Computed values

LDA predicts that orthorhombic O<sub>3</sub>PbZr (space group Amm2, no. 38) (-3% biaxial strain in the (001) plane) has a reciprocal of the direction-averaged inverse hole effective mass of 0.576 mₑ.
PBE gives Cd2SSe (space group P3m1) a reciprocal of the direction-averaged inverse hole effective mass of 0.290 mₑ.
PBEsol gives perovskite BiO<sub>3</sub>Sr (+1.5% biaxial strain in the (001) plane) (remark: doubtful) a reciprocal of the direction-averaged inverse hole effective mass of 0.940 mₑ.
PBEsol gives monoclinic ordered AlP<sub>0.25</sub>As<sub>0.25</sub>Sb<sub>0.5</sub> (space group Cm, no. 8) (+2% biaxial strain in the (100) plane) a reciprocal of the direction-averaged inverse hole effective mass of 0.195 mₑ, an elastic strain energy of 8.023 meV per atom and an average in-plane stress (σ<sub>xx</sub> + σ<sub>yy</sub>)/2 (tensile > 0) of 2.499 GPa.
GLLB-SC predicts that monoclinic ordered Sn<sub>0.75</sub>Ge<sub>0.25</sub>O (space group C2/m, no. 12) has a reciprocal of the direction-averaged inverse hole effective mass of 1.243 mₑ.
PBEsol gives orthorhombic ordered Pb<sub>2</sub>GeSe<sub>2</sub>Te<sub>0.5</sub>S<sub>0.5</sub> (space group Amm2, no. 38) (on the lattice of Pb4Sn2Se4TeS) a reciprocal of the direction-averaged inverse hole effective mass of 0.280 mₑ.
LDA predicts that rhombohedral CdPb<sub>6</sub>Se<sub>2</sub>Te<sub>5</sub> (space group R3m, no. 160) (remark: doubtful: the gap is so narrow that the bands may be inverted) has a reciprocal of the direction-averaged inverse hole effective mass of 0.337 mₑ.
When OZn (wurtzite, P63mc) is measured, the hole mass is 0.59 m_e (single value). PBEsol predicts that rock-salt OZn (space group Fm-3m, no. 225) (remark: doubtful) has a reciprocal of the direction-averaged inverse hole effective mass of 0.756 mₑ.
PBE gives rhombohedral ordered Ga<sub>0.2</sub>Al<sub>0.8</sub>Sb (space group R3m, no. 160) (+0.75% biaxial strain in the (0001) plane) a reciprocal of the direction-averaged inverse hole effective mass of 0.110 mₑ, an elastic strain energy of 1.113 meV per atom and an average in-plane stress (σ<sub>xx</sub> + σ<sub>yy</sub>)/2 (tensile > 0) of 0.797 GPa.
PBE gives YNbO4 (space group Cmmm) a reciprocal of the direction-averaged inverse hole effective mass of 2.360 mₑ.
WC gives GaAlN2 (space group Pmn21) (+2.4% uniaxial strain along [100], other dimensions held) a reciprocal of the direction-averaged inverse hole effective mass of 0.551 mₑ.
mBJ gives tetragonal Al<sub>2</sub>HfO<sub>6</sub>Pb (space group I-42m, no. 121) (remark: doubtful) a reciprocal of the direction-averaged inverse hole effective mass of 0.838 mₑ.
LDA gives ilmenite NaSbO3 (space group R-3) (-0.5% biaxial strain in the (0001) plane) (remark: doubtful) a reciprocal of the direction-averaged inverse hole effective mass of 4.600 mₑ.
LDA predicts that ScSbO3 (space group R3m) has a reciprocal of the direction-averaged inverse hole effective mass of 1.746 mₑ.
rSCAN gives orthorhombic GaO<sub>4</sub>P (space group Pnma, no. 62) (on the lattice of InPO4) (remark: doubtful) a reciprocal of the direction-averaged inverse hole effective mass of 2.441 mₑ.
GLLB-SC gives monoclinic Al<sub>2</sub>GaP<sub>3</sub> (space group Cc, no. 9) a reciprocal of the direction-averaged inverse hole effective mass of 0.342 mₑ.